{"formula": "InO3Sc", "sg": "P3m1", "xc": "DFT-LDA", "remark": "doubtful", "hole mass (harmonic mean over directions) [m_e]": 1.198}
{"formula": "GeN8Si5", "sg": "Pm", "case": "(010) plane strained biaxially by +2.4%, remaining dimensions unchanged", "xc": "DFT-LDA", "remark": "doubtful", "hole mass (harmonic mean over directions) [m_e]": 1.380, "energy relative to the unstrained cell [meV/atom]": 21.33}
{"formula": "Ge5Si3", "sg": "R3m", "case": "+1.5% uniaxial strain along [0001]", "xc": "GFN1-xTB (tight binding)", "remark": "doubtful: the gap is so narrow that the bands may be inverted", "hole mass (harmonic mean over directions) [m_e]": 0.140}
{"formula": "Mg2Pb3Se5", "sg": "I4/mmm", "case": "-0.8% axial strain in the [100] direction", "xc": "GGA-PBE", "hole mass (harmonic mean over directions) [m_e]": 0.213, "energy relative to the unstrained cell [meV/atom]": 0.338, "uniaxial stress, positive in tension [GPa]": -0.491}
{"formula": "Cs2Cu2TiSe4", "sg": "P42/mcm", "xc": "GGA-PBE", "remark": "doubtful", "hole mass (harmonic mean over directions) [m_e]": 1.072}
{"formula": "rutile tin(IV) oxide", "sg": "P4_2/mnm", "case": "(110) plane strained biaxially by +1.5%, remaining dimensions unchanged", "xc": "GGA-PBEsol", "hole mass (harmonic mean over directions) [m_e]": 1.429, "energy relative to the unstrained cell [meV/atom]": 8.221, "mean in-plane stress, positive in tension [GPa]": 7.372}
{"formula": "HfO8Ti2Zr", "sg": "Pm", "case": "+3% axial strain in the [010] direction", "xc": "GGA-PBEsol", "remark": "doubtful", "hole mass (harmonic mean over directions) [m_e]": 1.950}
{"formula": "N8Si3Zr3", "sg": "R3", "case": "-2.4% (0001) biaxial strain", "xc": "GGA-PBEsol", "hole mass (harmonic mean over directions) [m_e]": 1.596, "energy relative to the unstrained cell [meV/atom]": 15.77, "mean in-plane stress, positive in tension [GPa]": -8.966}
{"formula": "Al2LaO6Y", "sg": "I-42m", "case": "(001) plane strained biaxially by -3%, remaining dimensions unchanged", "xc": "optB86b-vdW", "remark": "doubtful", "hole mass (harmonic mean over directions) [m_e]": 0.989}
{"formula": "Be2MgO5Zn2", "sg": "Cm", "case": "+1.5% (001) biaxial strain", "xc": "GGA-PBEsol", "remark": "doubtful", "hole mass (harmonic mean over directions) [m_e]": 1.892}
{"formula": "AlBGa2N4", "sg": "P3m1", "xc": "GGA-PBEsol", "hole mass (harmonic mean over directions) [m_e]": 0.613}
{"formula": "CdZn3O4", "sg": "Cm", "xc": "DFT-LDA", "remark": "doubtful: the gap is so narrow that the bands may be inverted", "hole mass (harmonic mean over directions) [m_e]": 0.211}
{"formula": "γ-Si3N4", "sg": "Fd-3m", "xc": "GGA-PBEsol", "remark": "doubtful", "hole mass (harmonic mean over directions) [m_e]": 0.764}
{"formula": "NbO5Ta", "sg": "Pm", "case": "+2% (001) biaxial strain", "xc": "GGA-PBE", "remark": "doubtful", "hole mass (harmonic mean over directions) [m_e]": 2.165}
{"formula": "dipotassium tetrachloroplatinate", "sg": "P4/mmm", "xc": "r²SCAN+rVV10", "remark": "doubtful", "hole mass (harmonic mean over directions) [m_e]": 1.843}
{"formula": "Br2Cl3Cs2IPb2", "sg": "Pmm2", "case": "+2% (001) biaxial strain", "xc": "GGA-PBEsol", "hole mass (harmonic mean over directions) [m_e]": 0.191, "energy relative to the unstrained cell [meV/atom]": 4.347, "mean in-plane stress, positive in tension [GPa]": 0.858}
{"formula": "Al2MgO6Ti", "sg": "P4/mmm", "xc": "GGA-PBEsol", "hole mass (harmonic mean over directions) [m_e]": 0.684}
{"formula": "Sr2BiTaO6", "sg": "Pmm2", "case": "at 4 GPa", "xc": "r2SCAN meta-GGA", "remark": "doubtful", "hole mass (harmonic mean over directions) [m_e]": 1.171}
{"formula": "ScAl3N4", "sg": "C2/m", "xc": "GGA-PBEsol", "hole mass (harmonic mean over directions) [m_e]": 0.494}
{"formula": "rutile HfO2", "sg": "P42/mnm", "xc": "GGA-PBE", "hole mass (harmonic mean over directions) [m_e]": 2.005}
{"formula": "Al2B3N4P", "sg": "Cm", "xc": "GLLB-SC", "hole mass (harmonic mean over directions) [m_e]": 0.416}
{"formula": "MoS2Se2W", "sg": "P3m1", "case": "+0.75% (0001) biaxial strain", "xc": "optB86b-vdW", "hole mass (harmonic mean over directions) [m_e]": 0.756}
{"formula": "HgS2Zn", "sg": "Cm", "case": "+1.5% axial strain in the [010] direction", "xc": "DFT-LDA", "hole mass (harmonic mean over directions) [m_e]": 0.254, "energy relative to the unstrained cell [meV/atom]": 0.826, "uniaxial stress, positive in tension [GPa]": 0.831}
{"formula": "BrClIn2", "case": "two-dimensional crystal, strained +2% along both in-plane axes", "xc": "GGA-PBE", "hole mass (harmonic mean over directions) [m_e]": 0.438, "energy relative to the unstrained cell [meV/atom]": 1.182, "mean in-plane stress, positive in tension [N/m]": 0.360}